PET-OMat-S (machine-learned potential) predicts that Cu1 Y1 [No. 63] has a volume of 21.5 Å³/atom.